Computed values

With r2SCAN, we obtain for In2Zn9Y3 [Immm, orthorhombic] a volume-normalized absorption cross section of a small nanosphere in water (400–700 nm) of 16 μm²/μm³ and a volume-normalized absorption cross section of a small nanosphere in water (700–1350 nm) of 4.6 μm²/μm³.